DFT results

Crystal  Space group  Case  Method  Remark  E_vac − EF [eV]
(100)-oriented Ir2YP2 surface  P4/nmm, No. 129  4.1 Å film  HSE  -  4.35
(110)-oriented SnCu2LaSb surface  P4/nmm, No. 129  6.6 Å film  BEEF-vdW  doubtful: the cells may differ in a second way, such as a distortion that only some of them made, so their differences needn't come from the stated change  4.26
(100)-oriented CaSr6Ba2 surface  C2/m, No. 12  6.2 Å film  HSE  -  2.42
(010)-oriented Ga2Co3Mn surface  Cmmm, No. 65  11.9 Å film  r²SCAN  doubtful  4.74
(100)-oriented Ru3W surface  I4/mmm, No. 139  3.8 Å film  GGA-PBEsol  -  4.69
(11-20)-oriented HfScN surface  P3m1, No. 156  4.8 Å film  rMS-RPBEl  -  2.90
(100)-oriented Pd5Co surface  Cmmm, No. 65  3.8 Å film  HSE  -  4.76
rutile-type PdF2  P42/mnm  (001) surface, 5.2 Å film  WC  -  5.63
SnBa3Cl2  -  slab cut parallel to the (010) plane, about 10 Å thick (on the ordered crystal's own axes), with Sr for the outermost Ba  r²SCAN  -  2.48
Nb5Mo4Co  P4/mmm  (110) surface, 6.8 Å film  r²SCAN  -  4.68
(001)-oriented AgCs2Cl surface  Cmcm, No. 63  19.5 Å film  BEEF-vdW  -  2.24
AuInBi  P63mc  (10-10) surface, 7.8 Å film  HSE12s  doubtful  4.12